First-principles data

reaction Sc(MeCp)* + H* → Sc* + MeCpH* on Sc/Si-terminated ScSi(010) (axes c < a < b), MeCpH: 1-methylcyclopentadiene
functional: rev-vdW-DF2
remark: the saddle is only one stage's, and another may be higher; a lower path, on which other bonds change too, may exist; DFT didn't follow the whole path
transition-state Sc–C bond length for the bond being broken: 4.11 Å
C–H distance in the transition state, forming bond: 1.15 Å
magnitude of the imaginary frequency at the transition state in the rigid-slab approximation: 47 cm⁻¹
net adsorbate charge at the transition state from Bader analysis: -0.38 e
ΔZPE‡ (forward): 0.06 eV